Calculated properties

Ca1 Co3 O5 (Cmcm) / r²SCAN+U / magnetic moment 0.00 μ_B/atom
Pd3 Y4 (C2/m) / r²SCAN / magnetic moment 0.07 μ_B/atom
ScRh6P4 (P-6m2) / r²SCAN / magnetic moment 0.00 μ_B/atom
As4S5 (P21/m) / r²SCAN+D4 / magnetic moment 0.00 μ_B/atom
Pd3 Si1 (Pnma) / r²SCAN / magnetic moment 0.00 μ_B/atom
La4 Mg1 O4 Te3 (R-3m) / r²SCAN / magnetic moment 0.00 μ_B/atom
I6 Mg2 Pb1 (P-3m1) / HSE06+D3 / magnetic moment 0.00 μ_B/atom
Ca1 Ge1 H1 Ni1 (P4/nmm) / PBE / magnetic moment 0.00 μ_B/atom
Cu1 Ni1 Zn2 (I4/mmm) / r²SCAN / magnetic moment 0.00 μ_B/atom
Li1 Rh1 S2 (P-3m1) / r²SCAN / magnetic moment 0.00 μ_B/atom
TaRhB (Pnma) / r²SCAN / magnetic moment 0.00 μ_B/atom
Ca1 Co2 Ge2 (I4/mmm) / PBE / magnetic moment 0.00 μ_B/atom
La3 Sb2 Te4 (Pmmn) / r²SCAN / magnetic moment 0.00 μ_B/atom
Cl1 F3 Mn2 (Imm2) / r²SCAN+U / magnetic moment 0.00 μ_B/atom
Br1 S2 Tl5 (P3m1) / r²SCAN+rVV10 / magnetic moment 0.00 μ_B/atom
Br1 He1 Li1 (P63mc) / r²SCAN+rVV10 / magnetic moment 0.00 μ_B/atom
KNaSiF6 (potassium sodium hexafluorosilicate) (P4/nmm) / r²SCAN / magnetic moment 0.00 μ_B/atom
Fe2 Mn1 Ni3 O8 (R3m) / r²SCAN / magnetic moment 0.21 μ_B/atom
F1 I1 Pd1 (I4mm) / rev-vdW-DF2 / magnetic moment 0.00 μ_B/atom
F7 La2 Rb1 (P-1) / PBE / magnetic moment 0.00 μ_B/atom
Mn1 O7 V2 (C2/m) / r²SCAN+U / magnetic moment 0.00 μ_B/atom
Tl2Ba3Fe3O12 (P1) / r²SCAN+U / magnetic moment 0.00 μ_B/atom
Cl5 Rb1 Tl4 (P21) / r²SCAN+rVV10 / magnetic moment 0.00 μ_B/atom
Co2 K1 O3 (Cm) / r²SCAN+U+rVV10 / magnetic moment 0.00 μ_B/atom
α-cristobalite beryllium fluoride (P41212) / r²SCAN / magnetic moment 0.00 μ_B/atom
CoO2 (cobalt dioxide) (P-31m) / r²SCAN+rVV10 / magnetic moment 0.33 μ_B/atom
Ba1 Cs4 Na12 (P-6m2) / r²SCAN / magnetic moment 0.07 μ_B/atom
BaAcMgTaO6 (I-4) / r²SCAN / magnetic moment 0.00 μ_B/atom
Cl4 Cu1 Ga1 (I-4) / PBE / magnetic moment 0.00 μ_B/atom
S4 Ta1 Tl3 (I-42d) / r²SCAN / magnetic moment 0.00 μ_B/atom
Li4SiO4 (I41/amd) / HSE06 / magnetic moment 0.00 μ_B/atom
NaMnO2 (sodium manganese dioxide) (P21/c) / r²SCAN+U+rVV10 / magnetic moment 0.00 μ_B/atom